Computed values

[Boltzmann transport at a constant relaxation time (r2SCAN's bands fitted to HSE06's, with spin-orbit coupling)] ScInSe2 [R-3m], temperature: 600, bands: hse06, doping: 21: Seebeck coefficient at 600 K and an electron concentration of 10²¹ cm⁻³ in the constant relaxation time approximation = -105 μV K⁻¹, inertial (conductivity) effective mass at 10²¹ electrons/cm³ and 600 K = 0.81 m_0, Fermi surface complexity factor at an electron concentration of 10²¹ cm⁻³ and 600 K = 3.6, power factor S²σ at optimal electron doping at 600 K for a relaxation time of 10 fs = 38.1 μW/(cm K²), doping-optimised n-type power factor along the most favourable axis at 600 K for a 10 fs scattering time = 55.3 μW/(cm K²), thermoelectric power factor (PF) anisotropy ratio, best/worst axis, with electron doping optimized for the best axis (T = 600 K) = 5.7